Calculated properties

GaAs(100)-(2×2), ending in As-S pairs, recoil ejection of AsS from the surface, kick along the outward normal to the group AsS as a whole with ligands that it shared with its neighbours, which has 2 As-Ga and 2 S-Ga bonds to the surface and whose As is outermost, 1.28 nm² cell at 0 K, one trajectory after a recoil of 7.787 eV by r²SCAN molecular dynamics => AsS center-of-mass kinetic energy along the surface normal at 15.08 fs 6.58 eV, AsS center-of-mass kinetic energy along the surface normal at 31.75 fs 4.32 eV, AsS center-of-mass kinetic energy along the surface normal at 52.81 fs 2.36 eV, AsS center-of-mass kinetic energy along the surface normal at 78.18 fs 1.47 eV, AsS center-of-mass kinetic energy along the surface normal at 112.15 fs 0.98 eV, AsS center-of-mass kinetic energy along the surface normal at 150.37 fs 0.78 eV